At the PBEsol, quasi-harmonic to first order level, zircon-type YAsO4 in I41/amd shows an average linear thermal expansion coefficient at 300 K (PBEsol) of 3.8 10⁻⁶/K, a PBEsol mean coefficient of linear thermal expansion (CLTE) between 300 and 1000 K of 5.0 10⁻⁶/K, a Grüneisen γ (PBEsol, 300 K) of 0.63 and a (∂P/∂T)_V at 300 K from PBEsol of 1.48 MPa/K.
According to r²SCAN, ε-Cu15Si4 has an ω_p,mid/ω_p,max (principal values) of 1, a solar absorptance of a flat surface of 34 %, a T_vis (daylight, 10 nm thick film) of 27 %, a Q_LSP (−ε′/ε″) at 633 nm of 0.29, a reflectivity at 633 nm of 56 % and a difference in reflectivity between polarization directions at a wavelength of 633 nm of 0 points.
According to r²SCAN, Rh2Te in I4/mmm has a magnetic moment of 0.00 μB per atom.
According to r²SCAN, the CuNi6O12(1 1 0) surface in I-4m2 has a work function φ of 6.01 eV.
At the r2SCAN+DMFT at 600 K with a fixed double counting level, Fe3Ag3Zn2 in P4/mmm (double counting: fixed, bands: r2scan, kelvin: 600) shows a relative resistivity variation (assumed scattering rate 1/τ → 0.1/τ) of 25 %, a S²σ (paramagnetic, DMFT, T = 600 K) of 0.0 μW/(cm K²) and an electronic contribution to the thermal conductivity at 600 K (DMFT) of 17.3 W/m-K.
According to r²SCAN, Ca2GeSi3 in Imm2 has a density ρ of 3.12 g/cm³, an energy above the convex hull of competing phases of 60 meV/atom, a cohesive energy E_c of 4.09 eV per atom and an electronic DOS g(E_F) of 0.26 per eV per atom.
At the r²SCAN level, SrMg2Pd2 in I4/mmm shows an incompressibility of 60 GPa.
At the r2SCAN+U level, AgPdCrO4 in Pnma shows a magnetic moment of 0.00 μB per atom.